DFT results

At the HSE level, the In3NP2 (11-20) surface in P3m1 (3.9-Å-thick slab) shows an electron affinity of 3.47 eV.
At the LDA level, the zinc blende gallium arsenide (110) surface (4.0-Å-thick slab) shows an electron affinity of 3.79 eV. When it is measured, the electron affinity is 4.07 eV (single crystal, (110) face, photoelectric threshold minus gap).
According to LAK, the Ga2AlAs3 (100) surface in I-4m2 (10.2-Å-thick slab) has an electron affinity of 4.02 eV.
According to WC, a 2D slab of Sn2S3Se has an electron affinity of 5.25 eV.
At the HSE06@PBE level, the baddeleyite-type hafnium oxide (001) surface (7.8-Å-thick slab) shows an electron affinity of 2.36 eV. As measured, HfO2 (phase not stated) has an electron affinity of 2.5 eV.
According to r²SCAN+rVV10, the BaHfN2 (11-20) surface in R3m (9.1-Å-thick slab) has an electron affinity of 2.36 eV.
At the GGA-PBEsol level, the InGaO3 (0001) surface in R-3 (14.1-Å-thick slab) shows an electron affinity of 4.45 eV.
According to r²SCAN, the BAlN2 (010) surface in Pmn21 (20.2-Å-thick slab) has an electron affinity of 4.66 eV.
According to GGA-PBEsol, a (010)-oriented surface of Ta2O5 (tantalum pentoxide) in Cmmm (13.0-Å-thick slab) has an electron affinity of 4.72 eV. When Ta2O5 (phase not stated) is measured, the electron affinity is 3.3 eV.
According to GGA-PBEsol, the Bi3SbSeTe5 (010) surface in Cm (4.3-Å-thick slab) has an electron affinity of 3.60 eV.
At the GGA-PBE level, a neutral sulfur-on-tungsten antisite in a sheet of WS2 (tungsten disulfide) (36 atoms/cell) shows an electron affinity of 4.76 eV.
At the r²SCAN+D3(BJ) level, a (010)-oriented surface of AlNbO4 (aluminum niobate) in Pbcn (5.6-Å-thick slab) shows an electron affinity of 3.41 eV.
At the PBE0@PBE level, a (110)-oriented surface of BN (boron nitride) in F-43m (5.1-Å-thick slab) shows an electron affinity of 3.02 eV. In experiments on BN (cubic, F-43m), the electron affinity is -0.3 eV.
According to HSE06@PBE, a sheet of WMoTe4 in C2/m (2 layers) has an electron affinity of 3.41 eV.
At the r²SCAN level, a (010)-oriented surface of scotlandite (lead sulfite) (5.3-Å-thick slab) shows an electron affinity of 2.60 eV.
At the BLYP level, the Li2BiNbO6 (11-20) surface in R-3 (7.9-Å-thick slab) shows an electron affinity of 5.93 eV.
At the GGA-PBE level, the SnGe2C3 (010) surface in Imm2 (5.0 Å slab, dangling bonds saturated with H) shows an electron affinity of 1.77 eV.
According to PBE+D3(BJ), a 2D slab of Hf2SSe3 in P-3m1 (1L nanosheet) has an electron affinity of 5.04 eV.
At the LDA level, the (010) surface of Ga3Al2AsSb4 in Cm (8.6 Å film) shows an electron affinity of 4.18 eV.
According to GGA-PBE, the Li2GaAlO4 (010) surface in C2/m (5.7-Å-thick slab) has an electron affinity of 3.06 eV.
According to PBE0@PBE, the (100) surface of BaClBr in P4/nmm (9.9 Å film) has an electron affinity of 1.43 eV.
At the GGA-PBEsol level, the Ga2AlPAs2 (010) surface in Cm (4.0-Å-thick slab) shows an electron affinity of 3.77 eV.
According to HSE, a 2D slab of As2SeS2 has an electron affinity of 3.43 eV.
According to HSE06@PBE, the SnGeO4 (100) surface in I-4m2 (3.9-Å-thick slab) has an electron affinity of 4.96 eV.